Within r²SCAN, Ti<sub>5</sub>Pt<sub>3</sub> in Cmmm, no. 65 is found to have a ρ of 10.84 g/cm³, an average nearest-neighbor distance of 2.736 Å, a length of lattice vector a of 7.885 Å, a b of 8.219 Å, a lattice parameter c of 3.900 Å and an average distance between Ti and its 12 nearest neighbours of 2.823 Å. Within HISS, the (10-10) surface of Mg<sub>5</sub>Zn in R32, no. 155 (4.6 Å slab) is found to have a workfunction of 3.52 eV. Within HSE, ordered SrIn<sub>0.5</sub>Ga<sub>1.5</sub>S<sub>4</sub> in P222, no. 16 is found to have a strong optical absorption onset E<sub>onset</sub> at 10 μm⁻¹ of 4.523 eV, a reflectance at 589 nm of 15.19 %, an index of refraction at 589 nm of 2.277, an extinction coefficient at 589 nm of 0.000, an index of refraction at 193 nm of 2.771 and an extinction coefficient at 193 nm of 1.299. Within optB86b-vdW, Pd substituting for Cu (site 3 of 3) in TiCu3Zn4 in P4/mmm (1 in 12) is found to have a N(E) within ~0.4 eV of E<sub>F</sub> of 0.524 states/eV per atom. Within LDA, the (110) surface of AgP3O8 in C2/m (8.2 Å film) is found to have a calculated direct band gap of 3.191 eV. The (010) surface of Ga<sub>3</sub>Al<sub>2</sub>NP<sub>4</sub> in Cm, no. 8 (5.6 Å slab) was studied in HISS, where its calculated band-gap energy equals 1.72 eV. Within SevenNet-l3i5 (machine-learned potential), Nb<sub>3</sub>HfV<sub>2</sub>GeSi<sub>2</sub> in Amm2, no. 38 is found to have a heat of formation of -0.50 eV per atom. SrCaPdNiAs<sub>4</sub> in P1, no. 1 was studied in r²SCAN, where its heat of formation equals -0.81 eV per atom. Within r²SCAN, neutral O in an interstitial position in SrAg<sub>5</sub> in F-43m, no. 216 (24-atom host supercell) is found to have a maximum host-atom displacement Δr<sub>max</sub> of 0.541 Å. Within mBEEF, neutral Ga on the Hf site (site 2 of 2) in Hf<sub>4</sub>CuGaC<sub>2</sub> in P-6m2, no. 187 (32-atom supercell, referenced to the pure elements) (remark: doubtful: it includes the strain energy of another functional's geometry) is found to have a formation energy E<sub>f</sub> of 2.08 eV. Within HSE, the (100) surface of CsLiMgS2 in I-4m2 (6.2 Å film) is found to have an average nearest-neighbor distance of 2.552 Å, a vertical distance between the film's topmost and bottommost nuclei of 4.358 Å and a shortest nearest-neighbor distance of 2.220 Å. Within HSE06+D3(BJ), an ultrathin sheet of AlPSe<sub>3</sub> in R3, no. 146 (1-layer slab) (remark: doubtful) is found to have a conduction-band effective mass of 0.35 m₀. Within HSE, a Ti-on-Ca substitution in brownmillerite-type Ca<sub>2</sub>Al<sub>2</sub>O<sub>5</sub> (1/8 substitution) is found to have a calculated max. energy gap near E<sub>F</sub> of 3.213 eV, a calculated energy separation between the highest filled and lowest empty states of 2.100 eV, a net spin magnetization integrated over the cell of 2 μB and a max. atomic spin moment m<sub>s</sub> of 1.494 μB. MnCo3Fe6Ni6 in I4mm was studied in MACE-MPA-0 (machine-learned potential), where its v<sub>t</sub> (polycrystal) equals 2.911 km/s and its Debye temperature Θ<sub>D</sub> from the average sound velocity equals 430.0 K. A film, in (11-20) orientation, of LaFe<sub>2</sub>Si (thickness t ≈ 8 Å (ordered-cell indices), Ni substitution at the outermost Fe sites) was studied in HSE, where its net magnetic moment μ equals 0.72 μB per atom. Within GGA-PBEsol, a film, in (10-10) orientation, of Rb<sub>2</sub>O (ca. 14 Å thick, outermost rubidium exchanged for sodium) is found to have an ionisation energy of 2.87 eV. Within HSE, the (110) surface of MgNbPt<sub>2</sub> in P4/mmm, no. 123 (10.1 Å slab) is found to have a workfunction of 4.40 eV. Within MACE-MPA-0 (machine-learned potential), BaSrPdGa in R3m is found to have a mean atomic volume of 36.6 Å³/atom. A Te-on-Zn substitution (6-fold site) in ordered inverse spinel Zn<sub>2</sub>TiO<sub>4</sub> (1/8 substitution) was studied in HSE (remark: doubtful), where its calculated max. energy gap near E<sub>F</sub> equals 1.381 eV. Measurements on undoped Zn2TiO4 (cubic inverse spinel, Fd-3m) find an optical gap of 3.56 eV (direct Tauc plot, phase assigned within multiphase powder, diffuse reflectance Tauc plot). A (110) film of MnPtCuAl (about 11 Å thick) was studied in GGA-PBEsol, where its N(E) within ~0.2 eV of E<sub>F</sub> equals 0.456 states/eV per atom, its near-E<sub>F</sub> spin polarization equals -11.12 % and its max. atomic spin moment m<sub>s</sub> equals 3.900 μB. Within HSE, Ga3Al4N3As4 in Imm2 is found to have a N(E) within ~0.4 eV of E<sub>F</sub> of 0.077 states/eV per atom. Within WC, WMo9Ge6 in C2 is found to have a N(E) within ~0.4 eV of E<sub>F</sub> of 0.690 states/eV per atom. Within GGA-PBEsol, the (110) surface of Nb<sub>5</sub>S<sub>2</sub> in I4/mmm, no. 139 (9.5 Å slab) is found to have a surface energy per unit area of 1.70 J/m2. Within r²SCAN, the (010) surface of ordered PbS<sub>0.2</sub>Se<sub>0.6</sub>Te<sub>0.2</sub> in Cm, no. 8 (4.3 Å slab) is found to have an ionisation energy of 4.87 eV. Sr<sub>5</sub>AgO<sub>6</sub> in C2/m, no. 12 was studied in MACE-MPA-0 (machine-learned potential) (remark: without LO-TO splitting), where its highest-frequency Γ mode without LO–TO splitting equals 402 cm^-1. Within OFR2, Sc<sub>2</sub>Cu<sub>2</sub>Al<sub>2</sub>InSn in Cmmm, no. 65 is found to have a N(E) within ~0.4 eV of E<sub>F</sub> of 0.445 states/eV per atom. A S-on-Br substitution (next to 1 Ca and 2 Pb) in a sheet of Ca<sub>2</sub>PbBr<sub>6</sub> (1/18 substitution) was studied in r²SCAN, where its electron affinity (EA) equals 6.65 eV. Ge substituting for Si (next to 4 Mo, 3 Si and 3 Ti) in Ti4Mo2Si5 in C2/c (1 in 20) was studied in TM (remark: doubtful: it includes the strain energy of another functional's geometry), where its ΔE<sub>sub</sub> equals 0.49 eV. Within BLYP, the (100) surface of Ni<sub>5</sub>Al<sub>3</sub> in Pbam, no. 55 (9.9 Å slab) is found to have a workfunction of 3.79 eV. Within r2SCAN+SOC, the (010) surface of LiAuP<sub>2</sub> in C2/m, no. 12 (14.5 Å slab) (remark: doubtful: it includes the strain energy of another functional's geometry) is found to have a surface energy per unit area of 0.84 J/m2. Within r²SCAN, the (100) surface of MgZn<sub>2</sub>WN<sub>4</sub> in I-42m, no. 121 (9.4 Å slab) is found to have an electron affinity (EA) of 5.23 eV. Within r²SCAN, monoclinic Pt<sub>3</sub>Si is found to have a N(E) within ~0.4 eV of E<sub>F</sub> of 0.301 states/eV per atom.